Simulation summary

interstitial O impurity at an asymmetric Σ27 grain boundary in fcc Rh, (1 -4 1)/(-11 -4 5), misorientation 35.4°, site ranked 75 of 146 from the most stable by a learned potential, 1.09 solute atoms per nm² / LAK + Landauer transport (remark: the same calculation in r2SCAN missed its lab check on pure metals' clean boundaries) / solute contribution to the specific grain boundary resistance: 0.031 fΩ m² / AR: 0.463 fΩ m² / R̄ (incident from (1 -4 1) grain): 52.6 % / R̄ (incident from (-11 -4 5) grain): 52.2 % / Landauer conductance per unit area: 1.132 ×10¹⁵ S/m²
alpha-Ga2O3, Mo dopant on a Ga site, charge +3 / HSE06 hybrid DFT / Mo self-force constant along the softest principal axis: 36.0 eV/Å² / Mo self-force constant in the principal direction of intermediate stiffness: 45.1 eV/Å² / largest eigenvalue of the on-site force-constant matrix of Mo: 45.1 eV/Å²
gaseous ZrF4(thf), name: tetrafluoro(tetrahydrofuran)zirconium / binary-encounter-Bethe (BEB) theory on Hartree-Fock orbitals with an ωB97M-V threshold (remark: not checked against measurements; Hartree-Fock's electronic state may differ from DFT's) / total electron ionization cross section at 12 eV: 0.0685 Å² / total electron ionization cross section at 15 eV: 0.441 Å² / total electron ionization cross section at 20 eV: 2.80 Å² / total electron ionization cross section at 30 eV: 8.25 Å² / total electron ionization cross section at 50 eV: 14.0 Å² / total electron ionization cross section at 70 eV: 16.2 Å²
[Mn(C4H4O6)(H2O)3] (solvent: water), octahedral, sextet, ligand bound by 1 alcohol OH and 2 carboxyl O, protonated at alcohol O and coordinated alcohol O; ligand, in any protonation state: L-tartrate / ωB97M-V/SMD//B3LYP-D4 with 12 explicit outer waters / net intrinsic atomic orbital charge of the outer-sphere water molecules: 0.01 e
amorphous HfO2 surface with an OH density of 6.7 nm⁻², HfCl4 adsorbed on a full inhibitor layer of 3-hexyne (bound by hexyne + H* → C6H11*; 2.5 per nm²), less one molecule per cell,, 1.19 nm² cell / transition-state theory on ωB97M-V//r²SCAN+rVV10 (remark: not checked against measurements; one patch of a glass that a learned potential made; with estimated vibrations) / Arrhenius E_des for intact molecular desorption at 250 °C: 2.09 eV / base-10 logarithm of the rate constant for desorption of the intact molecule in s⁻¹ at 150 °C: -7.2 / base-10 logarithm of the rate constant for desorption of the intact molecule in s⁻¹ at 250 °C: -2.4 / base-10 logarithm of the rate constant for desorption of the intact molecule in s⁻¹ at 350 °C: 0.8
AlF3/α-AlF3(01-12) with one AlF3 unit added, ligand transfer F* + BBr3 → Br* + BFBr2, which hands Br to the added Al atom (originally bonded to 5 F), 1.92 nm² cell / transition-state theory on rev-vdW-DF2//r²SCAN+rVV10 (remark: r2SCAN+rVV10 missed its lab check on barriers; the barrier may be largely the molecule's release from another site) / log10 of the rate in s⁻¹ at which a free site reacts over the barrier with the gas at 1 Torr, 150 °C: -3.8 / log10 of the rate in s⁻¹ at which a free site reacts over the barrier with the gas at 1 Torr, 250 °C: -3.0 / log10 of the rate in s⁻¹ at which a free site reacts over the barrier with the gas at 1 Torr, 350 °C: -2.4 / log10 k_ads→TS (s⁻¹) at 150 °C, adsorbed state as reactant: 1.9 / log10 k_ads→TS (s⁻¹) at 250 °C, adsorbed state as reactant: 3.8 / log10 k_ads→TS (s⁻¹) at 350 °C, adsorbed state as reactant: 5.1
half-monolayer (2×1) phase of O in triply coordinated sites on Mo(110), surface Mo atom (bonded to O and 10 Mo, and to O of the adsorbate; 1.2 Å below the adsorbate-free surface's top heavy atom; one of 2 alike) beside reacted Si(OEt)4 (split into C6H15O3Si (on Mo and O) and C2H5O (on Mo)), coverage 0.89 per nm² / PBEsol ΔSCF on r²SCAN+rVV10 geometries (remark: its lab check passed, but had no case like this; other products may be lower) / Fermi-referenced Mo 3d5/2 XPS binding energy calibrated to a single measured peak: 228.13 eV / Mo 3d5/2 BE shift from the substrate signal: 0.23 eV
tetragonal (P42/nmc) Hf0.5Zr0.5O2:Ba with Ba at a cation-site fraction of 3.12% and compensating V_O at an O-site fraction of 1.56%, clamped to the polar phase's (001) plane at +1% biaxial strain, in its own lowest orientation, one quasi-random Zr16Hf15BaO63 cell / r²SCAN+rVV10 (remark: the tetragonal cell is distorted, and is tetragonal only on average) / ECN of Ba: 8.2 / average length of bonds to Ba: 2.634 angstrom / ECN of Hf: 6.2 / average length of bonds to Hf: 2.121 angstrom / ECN of Zr: 6.4 / average length of bonds to Zr: 2.149 angstrom
TiSi2 (space group Fddd), C54 structure, axes b < a < c, in tension along [010], other stresses relaxed / r2SCAN meta-GGA / transverse strain ε_[100] under an applied tensile strain of 15%: 0.1 % / transverse strain ε_[100] under an applied tensile strain of 17.5%: 0.3 % / transverse strain ε_[100] under an applied tensile strain of 20%: 0.1 % / transverse strain ε_[100] under an applied tensile strain of 22.5%: 0.0 %
gas-phase dissociation NHiPr⁻ → iPr⁻ + NH, parent molecule: isopropylaminyl radical / ωB97M-V//ωB97X-D3(BJ) (remark: not checked against measurements) / dissociation energy (T = 0 K): 4.30 eV
Br-covered Cu(110) at a coverage of 8.4 Br atoms/nm², starting from the clean surface, 0.72 nm² cell / r²SCAN+rVV10 / avg. Bader partial charge, added Br on 2 Cu: -0.43 e / mean Br-Cu bond distance for added Br coordinated to 2 Cu: 2.465 angstrom
gaseous TaCl3(OMe), name: trichloro(methoxo)tantalum / ωB97X-D3(BJ) / Hirshfeld partial charge on tantalum: 0.60 e / charge on each chlorine atom by Hirshfeld partitioning: -0.17 e / Hirshfeld charge on the methoxy ligand: -0.07 e / Hirshfeld spin population ρ_spin(Ta): 0.80 / Hirshfeld spin on each Cl: 0.05 / Hirshfeld spin density on the methoxy group: 0.04